Simulation summary

DFT-PBEsol predicts that Mn at the (20-21)[1-210] symmetric tilt grain boundary in hcp Ru (1.39 solute atoms per nm²) (remark: the same calculation in r2SCAN missed its lab check) has a most negative segregation energy among the sites, from the most stable site in bulk Ru (negative = attractive) of -0.04 eV.
DFT-r2SCAN predicts that C diffusion along the coincidence interface of Ru(0001) with Ti-terminated TiN(111) (matched at 16:13 surface cells, rotated by 13.9°, TiN strained by 0.3% and 0.3%) (remark: this method missed its lab check; an idealized interface) has an E_seg relative to the most stable bulk Ru site (negative = bound) of -2.02 eV.